DFT results

crystal & space group & case & theory & remark & result \\
\hline
VGe3 & Pm-3n & Al substituting for Ge, 1 in 24 & DFT (PBE) & - & D(E) averaged from about 0.4 eV below to about 0.4 eV above E$_{F}$ 0.613 states/eV per atom; spin polarization near the Fermi level -9.98 %; total spin moment per cell 13.61 Bohr magnetons; maximum site-projected spin moment 1.491 Bohr magnetons \\
HfTiN & Pmn21 & neutral Hf vacancy, 24-atom cell & DFT (PBE) & - & D(E) averaged from about 0.4 eV below to about 0.4 eV above E$_{F}$ 0.618 states/eV per atom \\
PdPtZn$_{2}$ & Pmmm & - & DFT (PBE) & - & D(E) averaged from about 0.4 eV below to about 0.4 eV above E$_{F}$ 0.207 states/eV per atom \\
Au$_{5}$InSn$_{6}$ & C2/m & - & DFT (PBE) & - & D(E) averaged from about 0.4 eV below to about 0.4 eV above E$_{F}$ 0.399 states/eV per atom \\
Se (selenium) & Pbam & - & DFT (PBEsol) & - & D(E) averaged from about 0.4 eV below to about 0.4 eV above E$_{F}$ 0.497 states/eV per atom \\
Ru$_{2}$Zr & P6$_{3}$/mmc & - & DFT (PBEsol) & - & D(E) averaged from about 0.4 eV below to about 0.4 eV above E$_{F}$ 1.006 states/eV per atom \\
NiCr2O4 & I41/amd & Au substituting for Ni, 1 in 4 & DFT (PBEsol) & - & D(E) averaged from about 0.4 eV below to about 0.4 eV above E$_{F}$ 0.477 states/eV per atom; spin polarization near the Fermi level 98.44 %; total spin moment per cell 17 Bohr magnetons; maximum site-projected spin moment 2.654 Bohr magnetons \\
CMoNTi & P3m1 & neutral V$_\text{Mo}$ (next to 3 C and 3 N), 32-atom cell & DFT (PBEsol) & - & D(E) averaged from about 0.4 eV below to about 0.4 eV above E$_{F}$ 0.490 states/eV per atom \\
B$_{4}$C$_{2}$La & Amm2 & neutral V$_\text{B}$ (8-fold site), 28-atom cell & DFT (PBE) & doubtful & D(E) averaged from about 0.4 eV below to about 0.4 eV above E$_{F}$ 0.098 states/eV per atom \\
Hg$_{3}$Li & P6$_{3}$/mmc & Mg$_\text{Li}$, under +1.2% of biaxial strain in the (0001) plane, 1 in 6 & optB88-vdW & - & D(E) averaged from about 0.4 eV below to about 0.4 eV above E$_{F}$ 0.269 states/eV per atom \\
Si$_{8}$Ti$_{3}$W & C2 & neutral V$_\text{Ti}$ (site 2 of 2), 36-atom cell & r2SCAN meta-GGA & - & D(E) averaged from about 0.4 eV below to about 0.4 eV above E$_{F}$ 0.315 states/eV per atom \\
N$_{5}$Ti$_{4}$Zr & R$\bar{3}$m & - & DFT (PBEsol) & - & D(E) averaged from about 0.4 eV below to about 0.4 eV above E$_{F}$ 0.392 states/eV per atom; G$_{H}$ 189.2 GPa; Young's modulus E in the Hill approximation 466.3 GPa; elastic stiffness c11 524.9 GPa; elastic stiffness c12 147.5 GPa; elastic stiffness c13 190.1 GPa \\
AlBP$_{2}$ & C2/m & S$_\text{P}$ (next to 1 Al, 2 B and 1 P), 1 in 24 & r²SCAN+rVV10 & - & D(E) averaged from about 0.4 eV below to about 0.4 eV above E$_{F}$ 0.084 states/eV per atom \\
Sn3Si3Ge2 & Cm & - & DFT (PBE) & - & D(E) averaged from about 0.4 eV below to about 0.4 eV above E$_{F}$ 0.179 states/eV per atom; mixing energy relative to Sn$_{3}$Ge$_{5}$ and Sn$_{3}$Si$_{5}$ in the Cm structure 11.59 meV per atom \\
Nb2STe3 & - & sheet & optB86b-vdW & - & D(E) averaged from about 0.4 eV below to about 0.4 eV above E$_{F}$ 0.698 states/eV per atom \\
C15 Ir$_{2}$La & - & Ba$_\text{La}$, 1 in 8 & DFT (PBEsol) & - & D(E) averaged from about 0.4 eV below to about 0.4 eV above E$_{F}$ 0.688 states/eV per atom \\
HfTi4N5 & R-3m & Zr substituting for Hf, 1 in 4 & DFT (PBE) & - & D(E) averaged from about 0.4 eV below to about 0.4 eV above E$_{F}$ 0.405 states/eV per atom \\
Bi$_{8}$Se$_{3}$Te & P3m1 & Sn$_\text{Bi}$ (site 6 of 8), 1 in 32 & PBE+D3(BJ) & - & D(E) averaged from about 0.4 eV below to about 0.4 eV above E$_{F}$ 0.448 states/eV per atom \\
TaS$_{2}$ (tantalum disulfide) & - & two-dimensional structure & RPBE & doubtful & D(E) averaged from about 0.4 eV below to about 0.4 eV above E$_{F}$ 0.614 states/eV per atom \\
SrGaGe & P-6m2 & - & TPSS & - & D(E) averaged from about 0.4 eV below to about 0.4 eV above E$_{F}$ 0.394 states/eV per atom \\
C$_{7}$NbTa$_{6}$ & Immm & Hf$_\text{Ta}$ (site 3 of 3), 16.7% Hf & r²SCAN+rVV10 & - & D(E) averaged from about 0.4 eV below to about 0.4 eV above E$_{F}$ 0.292 states/eV per atom \\
D023 hafnium trialuminide & I4/mmm & Sc$_\text{Hf}$, 1 in 10 & DFT-LDA & - & D(E) averaged from about 0.4 eV below to about 0.4 eV above E$_{F}$ 0.277 states/eV per atom \\
CHfNNb & P$\bar{6}$m2 & - & DFT (PBEsol) & - & D(E) averaged from about 0.4 eV below to about 0.4 eV above E$_{F}$ 0.176 states/eV per atom \\
W2MoSi6 & Fmmm & - & optB88-vdW & - & D(E) averaged from about 0.4 eV below to about 0.4 eV above E$_{F}$ 0.129 states/eV per atom \\
TaIrSi & Pnma & Ru substituting for Ir, 1 in 8 & DFT (PBEsol) & - & D(E) averaged from about 0.4 eV below to about 0.4 eV above E$_{F}$ 0.349 states/eV per atom \\
FeCo2NiB4 & Amm2 & neutral B vacancy (next to 2 B, 3 Co, 2 Fe and 2 Ni), 24-atom cell & DFT (PBEsol) & - & D(E) averaged from about 0.4 eV below to about 0.4 eV above E$_{F}$ 0.637 states/eV per atom; spin polarization near the Fermi level -10.03 %; total spin moment per cell 1.565 Bohr magnetons; maximum site-projected spin moment 0.599 Bohr magnetons \\
La3YAs4 & I4/mmm & Sc substituting for Y, 1 in 4 & DFT-LDA & - & D(E) averaged from about 0.4 eV below to about 0.4 eV above E$_{F}$ 0.168 states/eV per atom \\
MoSTe & P3m1 & - & MS2 & - & D(E) averaged from about 0.4 eV below to about 0.4 eV above E$_{F}$ 0.115 states/eV per atom \\
rock-salt titanium nitride & Fm$\bar{3}$m & Cl$_\text{N}$, 1 in 16 & PBE+D2 & - & D(E) averaged from about 0.4 eV below to about 0.4 eV above E$_{F}$ 0.401 states/eV per atom \\
Si$_{5}$Sn$_{3}$ & I$\bar{4}$2m & - & rVV10 & - & D(E) averaged from about 0.4 eV below to about 0.4 eV above E$_{F}$ 0.420 states/eV per atom \\
Al$_{3}$Mg$_{5}$ & Amm2 & - & r2SCAN meta-GGA & - & D(E) averaged from about 0.4 eV below to about 0.4 eV above E$_{F}$ 0.388 states/eV per atom \\
Ge2SiC & P3m1 & - & DFT (PBEsol) & - & D(E) averaged from about 0.4 eV below to about 0.4 eV above E$_{F}$ 0.187 states/eV per atom \\